Calculated properties

Compound; System; Theory; Remark; Stable charge across the gap of Si0.25Ge0.75 [e]
a Ge dangling bond (backed by two Ge and one Si) with added F near the interface of SiO2 on relaxed Si0.25Ge0.75(001); 0.5 Å into the Si0.25Ge0.75 from interface 2; r2SCAN; "one site in one model; shallow levels aren't counted; a lower structure may be missing"; 0.00